First-principles data

[r²SCAN] HfNbCN in P-6m2 (remark: doubtful: it includes the strain energy of another functional's geometry): formation enthalpy = -1.10 eV atom⁻¹
[PBE] Ge3Si in P2/m: formation enthalpy = 0.03 eV atom⁻¹
[optB88-vdW] Hf2Ta3V2C7 in R3m (remark: doubtful: it includes the strain energy of another functional's geometry): formation enthalpy = -0.74 eV atom⁻¹
[PBEsol] Ga6P3As2Sb in P1 (remark: doubtful: it relaxed to a cell whose proportions differ from the given one's by over 8%): formation enthalpy = -0.29 eV atom⁻¹
[WC] inverse perovskite Lu3InN: formation enthalpy = -1.07 eV atom⁻¹
[revTPSS] RhNi3CuAl5 in P4mm (remark: doubtful: it includes the strain energy of another functional's geometry): formation enthalpy = -0.65 eV atom⁻¹
[PBEsol] cubic Li3Bi in Fm-3m: formation enthalpy = -0.57 eV atom⁻¹ [observed: formation enthalpy = -232.3 kJ/mol]
[PBE] TiHf2NbSi4 in Pmmm (remark: doubtful: it includes the strain energy of another functional's geometry): formation enthalpy = -0.44 eV atom⁻¹